Relaxed structures from a DFT study of these cases:
- the reaction Sn(tfac)3* + F* + Htfac(g) → Sn(tfac)4* + HF(g) (tfac = trifluoroacetylacetonate) at a top Sn atom (originally bonded to 6 F) on SnF4(001)
- the reaction Sn(tfac)4* → Sn vacancy + Sn(tfac)4(g) (tfac = trifluoroacetylacetonate) at a top Sn atom (originally bonded to 6 F) on SnF4(001)
- the reaction Sn* + 4 F* → Sn vacancy + SnF4(g) at a top Sn atom (originally bonded to 6 F) on SnF4(001)
- the reaction Sn* + 4 F* + 4 Htfac(g) → Sn vacancy + Sn(tfac)4(g) + 4 HF(g) (tfac = trifluoroacetylacetonate) at a top Sn atom (originally bonded to 6 F) on SnF4(001)
- the etch reaction SnF4(s) + 4 Htfac(g) → Sn(tfac)4(g) + 4 HF(g) (tfac = trifluoroacetylacetonate) of bulk SnF4 (I4/mmm)
- a top Sn atom (originally bonded to 6 F) carrying 3 tfac (the surface has 3 F fewer; tfac = trifluoroacetylacetonate) on SnF4(001)
- a top Sn atom (originally bonded to 6 F) carrying 4 tfac (the surface has 4 F fewer; tfac = trifluoroacetylacetonate) on SnF4(001)

They can include metastable forms and reference structures, such as a clean host or a free molecule. Learned potentials proposed many of the starting structures, and made any amorphous part.

A slab (C20F128H16O8Sn30), relaxed in r2SCAN+rVV10 with the first 40 atoms held:
202
Lattice="12.8433 0 0 0.0001 12.8432 0 0 0 30" pbc="T T F"
F 6.421 -0.001 6
F 2.568 1.284 6
F 11.558 2.568 6
F 7.705 3.852 6
F 3.853 5.136 6
F 0 6.421 6
F 8.99 7.705 6
F 5.137 8.99 6
F 1.284 10.274 6
F 10.274 11.558 6
Sn 6.421 -0.001 7.871
F 4.495 0.642 7.851
F 10.916 0.641 7.852
Sn 2.568 1.284 7.872
F 0.641 1.926 7.852
F 7.064 1.926 7.851
Sn 11.558 2.568 7.872
F 3.21 3.21 7.852
F 9.632 3.211 7.852
Sn 7.705 3.852 7.872
F 5.779 4.495 7.852
F 12.201 4.494 7.852
Sn 3.852 5.137 7.872
F 1.926 5.779 7.852
F 8.348 5.779 7.852
Sn -0.001 6.421 7.871
F 4.495 7.063 7.851
F 10.916 7.063 7.852
Sn 8.99 7.705 7.872
F 0.642 8.347 7.852
F 7.063 8.348 7.852
Sn 5.137 8.989 7.872
F 3.21 9.632 7.852
F 9.633 9.632 7.852
Sn 1.284 10.274 7.872
F 5.779 10.916 7.852
F 12.201 10.916 7.852
Sn 10.274 11.558 7.872
F 1.927 12.2 7.852
F 8.348 12.2 7.852
F 6.419 -0.001 9.761
F 2.578 1.281 9.762
F 8.953 1.276 9.834
F 5.155 2.534 9.834
F 11.549 2.563 9.76
F 7.704 3.846 9.762
F 1.28 3.851 9.787
F 3.857 5.131 9.76
F 10.268 5.14 9.795
F 6.427 6.436 9.832
F 12.84 6.422 9.761
F 2.576 7.704 9.798
F 8.99 7.717 9.76
F 5.14 9.001 9.761
F 11.552 8.993 9.796
F 1.291 10.273 9.761
F 3.882 11.575 9.842
F 10.261 11.558 9.761
F 0.002 12.837 9.791
F 7.693 10.295 9.879
Sn 12.841 -0.001 11.681
F 10.91 0.614 11.668
Sn 8.994 1.287 11.722
F 0.622 1.93 11.664
Sn 5.133 2.576 11.722
F 3.204 3.216 11.671
F 9.638 3.214 11.682
Sn 1.28 3.849 11.678
F 5.785 4.501 11.674
F 12.2 4.499 11.669
Sn 10.271 5.138 11.685
F 1.939 5.775 11.673
F 8.366 5.828 11.691
Sn 6.424 6.424 11.723
F 4.498 7.071 11.7
F 10.905 7.069 11.691
Sn 2.572 7.701 11.688
F 0.641 8.335 11.669
F 7.047 8.355 11.731
Sn 11.56 8.989 11.685
F 3.24 9.615 11.693
F 9.63 9.616 11.721
F 12.189 10.914 11.679
Sn 3.847 11.557 11.73
F 1.921 12.201 11.676
F 4.544 0.628 11.8
F 7.047 1.883 11.803
Sn 7.707 10.272 11.769
F 5.786 10.952 11.809
F 8.298 12.219 11.789
F 1.261 10.238 13.526
F 2.459 1.314 13.573
F 9.086 1.293 13.604
F 11.609 2.543 13.576
F 5.078 2.681 13.602
F 1.286 3.893 13.568
F 7.768 3.973 13.552
F 3.876 5.22 13.616
F 10.325 5.157 13.575
F 0.037 6.406 13.582
F 6.416 6.413 13.614
F 2.549 7.707 13.582
F 11.568 8.949 13.577
F 3.778 11.507 13.613
F 12.814 12.808 13.57
F 8.9 7.717 13.721
F 7.712 10.258 13.657
F 10.261 11.482 13.669
F 5.168 8.881 13.763
F 7.088 1.897 15.367
Sn 7.717 3.678 15.433
Sn 1.26 10.27 15.41
F 4.452 0.631 15.493
Sn 2.665 1.246 15.466
F 0.671 1.899 15.529
Sn 11.606 2.525 15.464
F 9.725 3.242 15.485
F 3.147 3.252 15.538
F 12.275 4.462 15.544
Sn 3.907 5.108 15.496
Sn 0.018 6.39 15.465
F 10.93 7.011 15.517
F 0.633 8.335 15.515
F 12.159 10.839 15.498
F 1.822 12.185 15.518
F 10.999 0.582 15.604
F 5.83 4.533 15.594
F 8.341 5.685 15.614
F 1.982 5.818 15.572
Sn 8.969 7.606 15.599
F 3.162 9.591 15.552
Sn 10.211 11.519 15.565
F 4.547 7.063 15.724
Sn 5.147 9.038 15.656
F 9.644 9.54 15.707
F 7.025 8.217 15.901
F 5.802 10.79 15.853
F 8.484 12.174 15.936
H 6.455 12.828 16.576
H 2.681 7.781 16.956
H 12.771 12.701 17.076
F 7.798 3.7 17.346
F 1.232 10.247 17.314
F 2.45 1.256 17.359
F 11.556 2.587 17.355
F 3.897 5.047 17.393
F 0.038 6.445 17.352
F 9.15 7.497 17.475
C 6.242 0.261 17.606
O 10.55 11.312 17.581
H 6.215 1.342 17.705
O 4.827 9.065 17.73
H 6.157 6.451 17.838
H 5.256 12.679 17.82
C 2.778 7.799 18.032
C 12.515 12.606 18.127
H 12.041 0.709 18.414
H 2.987 6.777 18.367
C 11.537 11.522 18.369
H 7.487 5.476 18.463
H 1.833 8.102 18.478
C 3.884 8.675 18.495
O 7.334 11.207 18.452
C 7.197 12.483 18.526
C 6.597 6.047 18.747
H 0.579 12.478 18.709
O 7.104 8.295 19.137
H 5.912 5.346 19.224
H 7.893 1.508 19.303
C 7.893 0.441 19.47
O 9.62 9.541 19.505
C 11.671 10.744 19.542
C 7.007 7.131 19.661
C 3.82 9.027 19.873
C 10.762 9.831 20.011
Sn 7.702 10.012 20.045
H 12.577 10.881 20.113
H 2.943 8.643 20.374
O 5.709 10.437 20.391
C 8.465 12.806 20.616
C 4.622 9.819 20.66
C 7.271 6.834 21.016
O 8.459 11.598 21.08
F 9.119 2.187 21.171
H 7.164 5.806 21.324
F 10.585 7.848 21.294
C 11.132 9.069 21.296
F 12.458 8.928 21.435
F 10.507 0.574 21.583
C 9.205 0.911 21.559
O 7.826 9.017 21.836
C 7.644 7.752 21.966
C 4.158 10.09 22.103
F 4.058 11.408 22.306
F 2.978 9.535 22.403
F 10.675 9.731 22.369
F 8.731 0.816 22.802
F 5.07 9.605 22.959
C 7.865 7.296 23.415
F 7.797 5.965 23.539
F 9.06 7.696 23.852
F 6.928 7.835 24.205

A slab (C20F128H16O8Sn30), relaxed in r2SCAN+rVV10 with the first 40 atoms held:
202
Lattice="12.8433 0 0 0.0001 12.8432 0 0 0 30" pbc="T T F"
F 6.421 -0.001 6
F 2.568 1.284 6
F 11.558 2.568 6
F 7.705 3.852 6
F 3.853 5.136 6
F 0 6.421 6
F 8.99 7.705 6
F 5.137 8.99 6
F 1.284 10.274 6
F 10.274 11.558 6
Sn 6.421 -0.001 7.871
F 4.495 0.642 7.851
F 10.916 0.641 7.852
Sn 2.568 1.284 7.872
F 0.641 1.926 7.852
F 7.064 1.926 7.851
Sn 11.558 2.568 7.872
F 3.21 3.21 7.852
F 9.632 3.211 7.852
Sn 7.705 3.852 7.872
F 5.779 4.495 7.852
F 12.201 4.494 7.852
Sn 3.852 5.137 7.872
F 1.926 5.779 7.852
F 8.348 5.779 7.852
Sn -0.001 6.421 7.871
F 4.495 7.063 7.851
F 10.916 7.063 7.852
Sn 8.99 7.705 7.872
F 0.642 8.347 7.852
F 7.063 8.348 7.852
Sn 5.137 8.989 7.872
F 3.21 9.632 7.852
F 9.633 9.632 7.852
Sn 1.284 10.274 7.872
F 5.779 10.916 7.852
F 12.201 10.916 7.852
Sn 10.274 11.558 7.872
F 1.927 12.2 7.852
F 8.348 12.2 7.852
F 6.421 0.002 9.76
F 2.576 1.286 9.763
F 11.548 2.559 9.761
F 1.275 3.849 9.814
F 7.704 3.841 9.763
F 3.855 5.124 9.759
F 10.27 5.134 9.812
F 6.438 6.41 9.778
F 12.838 6.424 9.761
F 2.553 7.696 9.756
F 8.998 7.713 9.76
F 5.142 9.003 9.762
F 11.537 9.004 9.825
F 1.279 10.276 9.761
F 7.741 10.306 9.84
F 3.849 11.604 9.811
F 10.272 11.563 9.762
F 0.019 12.832 9.837
F 8.953 1.262 9.869
F 5.155 2.528 9.859
F 4.485 7.031 11.608
Sn 2.567 7.698 11.645
F 7.099 8.338 11.636
F 3.183 9.635 11.611
F 10.91 0.61 11.705
F 0.624 1.928 11.697
Sn 5.133 2.573 11.747
F 3.21 3.228 11.687
F 9.638 3.212 11.704
Sn 1.28 3.847 11.705
F 5.788 4.502 11.688
F 12.201 4.496 11.696
Sn 10.273 5.136 11.702
F 1.931 5.779 11.684
F 8.354 5.805 11.693
Sn 6.425 6.418 11.669
F 10.907 7.068 11.696
F 0.641 8.331 11.681
Sn 11.558 8.989 11.714
Sn 7.704 10.27 11.73
F 12.198 10.911 11.716
F 5.801 10.987 11.671
Sn 3.849 11.554 11.699
F 1.94 12.21 11.744
Sn -0.001 12.842 11.727
F 4.526 0.622 11.824
Sn 8.994 1.284 11.757
F 7.041 1.867 11.818
F 9.627 9.651 11.773
F 8.308 12.201 11.83
F 5.13 8.955 13.304
F 2.635 7.734 13.539
F 2.476 1.343 13.619
F 9.061 1.302 13.636
F 11.614 2.54 13.632
F 5.078 2.681 13.624
F 1.31 3.902 13.593
F 7.737 3.978 13.59
F 10.317 5.164 13.589
F 0.045 6.417 13.631
F 6.369 6.521 13.56
F 11.583 8.946 13.601
F 1.301 10.241 13.575
F 7.514 10.218 13.625
F 3.93 11.395 13.591
F 12.824 12.808 13.613
F 3.893 5.258 13.676
F 8.951 7.723 13.651
F 10.255 11.496 13.757
Sn 5.169 9.035 15.173
F 4.452 0.59 15.474
Sn 2.681 1.262 15.514
F 7.084 1.94 15.45
Sn 11.611 2.531 15.524
F 9.726 3.263 15.528
Sn 7.719 3.72 15.482
F 8.339 5.725 15.547
Sn 0.021 6.4 15.518
F 10.924 7.009 15.549
Sn 8.983 7.63 15.538
F 0.65 8.337 15.534
F 3.224 9.513 15.482
Sn 1.28 10.263 15.462
F 1.881 12.172 15.517
F 10.964 0.606 15.648
F 0.686 1.901 15.573
F 3.197 3.278 15.634
F 12.29 4.464 15.562
F 5.827 4.608 15.611
Sn 3.902 5.161 15.558
F 1.988 5.859 15.582
F 6.995 8.258 15.582
F 9.657 9.537 15.643
F 12.184 10.832 15.58
F 4.548 7.21 15.684
Sn 10.184 11.537 15.66
F 8.384 12.075 15.907
F 5.575 10.374 16.41
H 6.321 0.168 16.818
H 12.778 12.589 17.127
F 1.408 10.201 17.348
F 2.489 1.245 17.404
F 11.579 2.593 17.409
F 7.79 3.838 17.385
F 3.899 5.277 17.436
F 0.016 6.444 17.396
F 8.996 7.586 17.417
O 10.432 11.346 17.637
C 6.121 0.516 17.834
H 6.197 1.6 17.847
H 6.343 6.892 17.795
H 5.109 0.193 18.083
C 12.493 12.491 18.172
C 11.5 11.407 18.388
H 12.025 0.597 18.451
H 7.35 5.681 18.62
C 7.082 12.72 18.749
C 6.58 6.444 18.756
H 0.544 12.35 18.771
O 6.902 11.452 18.914
H 8.183 1.663 19.101
H 5.696 5.939 19.151
O 7.116 8.67 19.287
H 2.948 10.321 19.281
C 8.102 0.618 19.363
C 11.66 10.527 19.444
C 7.043 7.481 19.714
O 9.487 9.557 19.672
C 10.695 9.661 19.974
H 12.611 10.562 19.953
F 10.197 2.161 20.208
C 8.98 0.107 20.299
C 3.076 10.082 20.342
H 3.045 8.998 20.442
Sn 7.505 10.339 20.495
O 5.395 9.83 20.674
C 4.399 10.607 20.791
O 9.036 11.777 20.786
C 10.018 1.049 20.928
H 2.254 10.538 20.891
F 11.206 0.436 21.041
C 7.348 7.068 21.038
F 12.493 8.526 21.099
F 10.527 7.625 21.189
C 11.178 8.79 21.157
H 7.259 6.013 21.25
C 4.491 11.907 21.328
H 3.605 12.519 21.394
O 6.794 11.768 21.918
C 5.662 12.353 21.899
F 6.54 1.693 22.043
C 7.74 7.879 22.067
O 7.918 9.159 22.088
F 9.619 1.402 22.155
F 10.943 9.436 22.311
C 5.685 0.849 22.647
F 4.484 1.44 22.677
F 7.945 5.936 23.437
C 8.001 7.272 23.449
F 6.097 0.675 23.904
F 9.201 7.636 23.904
F 7.076 7.718 24.313

A slab (C20F128H16O8Sn30), relaxed in r2SCAN+rVV10 with the first 40 atoms held:
202
Lattice="12.8433 0 0 0.0001 12.8432 0 0 0 30" pbc="T T F"
F 6.421 -0.001 6
F 2.568 1.284 6
F 11.558 2.568 6
F 7.705 3.852 6
F 3.853 5.136 6
F 0 6.421 6
F 8.99 7.705 6
F 5.137 8.99 6
F 1.284 10.274 6
F 10.274 11.558 6
Sn 6.421 -0.001 7.871
F 4.495 0.642 7.851
F 10.916 0.641 7.852
Sn 2.568 1.284 7.872
F 0.641 1.926 7.852
F 7.064 1.926 7.851
Sn 11.558 2.568 7.872
F 3.21 3.21 7.852
F 9.632 3.211 7.852
Sn 7.705 3.852 7.872
F 5.779 4.495 7.852
F 12.201 4.494 7.852
Sn 3.852 5.137 7.872
F 1.926 5.779 7.852
F 8.348 5.779 7.852
Sn -0.001 6.421 7.871
F 4.495 7.063 7.851
F 10.916 7.063 7.852
Sn 8.99 7.705 7.872
F 0.642 8.347 7.852
F 7.063 8.348 7.852
Sn 5.137 8.989 7.872
F 3.21 9.632 7.852
F 9.633 9.632 7.852
Sn 1.284 10.274 7.872
F 5.779 10.916 7.852
F 12.201 10.916 7.852
Sn 10.274 11.558 7.872
F 1.927 12.2 7.852
F 8.348 12.2 7.852
F 6.421 0.002 9.76
F 2.576 1.286 9.763
F 11.548 2.558 9.761
F 1.275 3.848 9.815
F 7.704 3.841 9.763
F 3.855 5.123 9.759
F 10.269 5.133 9.812
F 6.438 6.409 9.778
F 12.837 6.423 9.761
F 2.552 7.695 9.754
F 8.998 7.713 9.76
F 5.142 9.002 9.762
F 11.536 9.004 9.824
F 1.279 10.276 9.761
F 7.742 10.305 9.84
F 3.849 11.604 9.81
F 10.272 11.563 9.762
F 0.018 12.831 9.837
F 8.953 1.261 9.87
F 5.154 2.528 9.86
F 4.485 7.028 11.605
Sn 2.567 7.697 11.643
F 7.101 8.337 11.634
F 3.184 9.634 11.608
F 10.911 0.61 11.707
F 0.624 1.928 11.698
Sn 5.133 2.572 11.747
F 3.21 3.227 11.688
F 9.638 3.211 11.706
Sn 1.28 3.846 11.706
F 5.789 4.501 11.689
F 12.201 4.494 11.696
Sn 10.273 5.136 11.703
F 1.932 5.778 11.683
F 8.354 5.804 11.694
Sn 6.425 6.417 11.669
F 10.906 7.068 11.694
F 0.641 8.329 11.68
Sn 11.558 8.989 11.713
Sn 7.705 10.27 11.73
F 12.197 10.911 11.715
F 5.801 10.986 11.669
Sn 3.85 11.553 11.698
F 1.941 12.21 11.742
Sn -0.001 12.841 11.728
F 4.526 0.621 11.823
Sn 8.994 1.283 11.758
F 7.041 1.867 11.818
F 9.628 9.651 11.773
F 8.308 12.201 11.831
F 5.129 8.951 13.296
F 2.635 7.733 13.537
F 2.474 1.343 13.62
F 9.059 1.301 13.638
F 11.614 2.538 13.636
F 5.079 2.679 13.625
F 1.31 3.901 13.593
F 7.737 3.977 13.594
F 10.318 5.164 13.589
F 0.042 6.412 13.626
F 6.369 6.522 13.56
F 11.583 8.944 13.599
F 1.303 10.241 13.566
F 7.511 10.218 13.625
F 3.932 11.392 13.589
F 12.825 12.806 13.613
F 3.894 5.255 13.675
F 8.951 7.725 13.654
F 10.251 11.498 13.76
Sn 5.168 9.035 15.164
F 4.452 0.59 15.474
Sn 2.681 1.262 15.515
F 7.084 1.943 15.459
Sn 11.61 2.531 15.528
F 9.726 3.264 15.529
Sn 7.72 3.723 15.487
F 8.34 5.729 15.548
Sn 0.021 6.398 15.514
Sn 8.983 7.633 15.541
F 0.65 8.334 15.521
F 3.223 9.51 15.478
Sn 1.281 10.259 15.454
F 1.885 12.168 15.516
F 0.686 1.901 15.578
F 3.198 3.278 15.637
F 12.288 4.463 15.565
F 5.827 4.609 15.611
Sn 3.902 5.161 15.557
F 1.988 5.856 15.576
F 10.924 7.01 15.551
F 6.993 8.261 15.585
F 9.656 9.54 15.644
F 12.184 10.828 15.569
F 10.967 0.605 15.652
F 4.549 7.212 15.678
Sn 10.188 11.537 15.664
F 8.392 12.081 15.922
F 5.569 10.389 16.388
H 6.329 0.174 16.824
H 12.787 12.568 17.103
F 1.399 10.19 17.34
F 2.489 1.241 17.405
F 11.575 2.592 17.414
F 7.79 3.849 17.388
F 3.901 5.282 17.435
F 0.026 6.444 17.391
F 8.996 7.594 17.42
O 10.449 11.336 17.641
C 6.11 0.517 17.836
H 6.365 6.907 17.821
H 6.156 1.603 17.851
H 5.104 0.167 18.075
C 12.514 12.486 18.152
H 12.06 0.599 18.429
C 11.511 11.418 18.395
H 7.375 5.704 18.652
H 0.571 12.342 18.742
C 6.598 6.461 18.784
C 7.075 12.746 18.765
O 6.942 11.47 18.909
H 3.086 10.35 19.108
H 8.089 1.728 19.181
H 5.716 5.949 19.174
O 7.135 8.687 19.311
C 8.049 0.675 19.416
C 11.662 10.569 19.48
C 7.05 7.502 19.744
O 9.488 9.607 19.711
C 10.691 9.728 20.033
H 12.611 10.616 19.994
C 3.108 10.21 20.195
C 8.932 0.177 20.355
H 2.997 9.144 20.388
F 9.906 2.356 20.498
Sn 7.519 10.367 20.51
O 5.398 9.889 20.642
H 2.274 10.763 20.624
C 4.422 10.698 20.708
O 9.029 11.834 20.806
F 11.191 0.649 20.858
C 9.941 1.126 21.015
C 7.333 7.096 21.074
C 4.528 11.997 21.245
H 7.236 6.044 21.294
F 10.522 7.728 21.301
F 12.47 8.668 21.258
C 11.149 8.906 21.26
H 3.66 12.636 21.267
O 6.792 11.782 21.946
C 5.682 12.403 21.878
C 7.713 7.914 22.102
O 7.895 9.193 22.116
F 6.682 1.676 22.201
F 9.699 1.211 22.325
F 10.858 9.578 22.384
F 4.548 1.553 22.551
C 5.7 0.881 22.658
F 7.91 5.982 23.49
C 7.946 7.319 23.495
F 5.929 0.648 23.954
F 9.127 7.704 23.981
F 6.99 7.756 24.329

A molecule (C20F12H16O8Sn), relaxed in r2SCAN+rVV10:
57
C20F12H16O8Sn
Sn 0.019 -0.013 -0.012
O -2.165 0.298 -0.024
C -2.812 1.374 -0.142
C -4.29 1.212 0.236
F -4.857 0.231 -0.479
F -5.008 2.327 0.041
F -4.396 0.882 1.535
C -2.351 2.615 -0.542
C -1.013 2.829 -0.9
C -0.563 4.188 -1.336
O -0.109 1.939 -0.891
H -3.043 3.441 -0.583
H 0.097 4.594 -0.566
H -1.395 4.871 -1.489
H 0.025 4.099 -2.249
O 1.106 -0.013 -1.928
C 2.314 0.299 -2.114
C 2.743 0.078 -3.572
F 4.029 0.384 -3.798
F 1.996 0.828 -4.396
F 2.564 -1.207 -3.916
C 3.243 0.774 -1.208
C 2.959 1.004 0.149
C 4.055 1.461 1.061
O 1.832 0.849 0.706
H 4.246 0.963 -1.556
H 4.925 1.819 0.517
H 4.352 0.612 1.683
H 3.676 2.233 1.729
O 1.507 -1.625 0.196
C 1.543 -2.711 -0.443
C 2.789 -3.538 -0.098
F 2.865 -4.693 -0.775
F 3.9 -2.834 -0.369
F 2.805 -3.833 1.211
C 0.648 -3.206 -1.374
C -0.519 -2.531 -1.767
C -1.39 -3.126 -2.829
O -0.922 -1.421 -1.308
H 0.865 -4.156 -1.835
H -1.236 -2.558 -3.75
H -1.157 -4.171 -3.019
H -2.437 -3.012 -2.55
O -0.387 1.297 1.716
C -1.098 1.07 2.733
C -1.399 2.345 3.532
F -0.264 2.975 3.864
F -2.081 2.108 4.661
F -2.13 3.19 2.785
C -1.612 -0.136 3.17
C -1.374 -1.336 2.486
C -1.942 -2.619 3.003
O -0.689 -1.44 1.422
H -2.21 -0.156 4.067
H -1.163 -3.381 3.018
H -2.712 -2.96 2.306
H -2.38 -2.51 3.992

A molecule (C20F12H16O8Sn), relaxed in r2SCAN+rVV10:
57
C20F12H16O8Sn
Sn -0.1 -0.014 0.133
O 1.099 0.575 1.851
C 1.169 0.01 2.972
C 2.148 0.73 3.913
F 3.378 0.742 3.381
F 1.766 2.001 4.099
F 2.235 0.151 5.123
C 0.515 -1.122 3.43
C -0.398 -1.853 2.656
C -1.041 -3.079 3.228
O -0.751 -1.568 1.472
H 0.721 -1.46 4.433
H -2.123 -3.006 3.109
H -0.792 -3.23 4.275
H -0.717 -3.946 2.649
O 1.642 1.115 -0.5
C 1.809 1.781 -1.565
C 3.286 2.091 -1.84
F 3.719 3.038 -0.993
F 3.495 2.533 -3.089
F 4.051 1.005 -1.659
C 0.846 2.276 -2.418
C -0.523 2.164 -2.111
C -1.544 2.747 -3.034
O -0.97 1.59 -1.077
H 1.149 2.801 -3.31
H -1.118 3.472 -3.724
H -2.353 3.194 -2.458
H -1.974 1.923 -3.613
O 0.029 -0.769 -1.9
C 1.049 -1.194 -2.519
C 0.838 -1.248 -4.039
F 0.053 -2.291 -4.354
F 0.235 -0.138 -4.485
F 1.99 -1.386 -4.713
C 2.238 -1.647 -1.99
C 2.41 -1.779 -0.599
C 3.694 -2.313 -0.052
O 1.526 -1.471 0.254
H 3.033 -1.949 -2.653
H 3.492 -2.967 0.795
H 4.271 -1.463 0.324
H 4.284 -2.831 -0.804
O -2.032 -0.754 -0.533
C -3.169 -0.419 -0.112
C -4.291 -1.184 -0.831
F -4.248 -0.94 -2.149
F -4.143 -2.504 -0.652
F -5.517 -0.851 -0.397
C -3.511 0.508 0.859
C -2.57 1.262 1.575
C -3.037 2.261 2.589
O -1.311 1.177 1.449
H -4.557 0.663 1.069
H -2.707 3.255 2.279
H -2.554 2.053 3.545
H -4.117 2.258 2.711
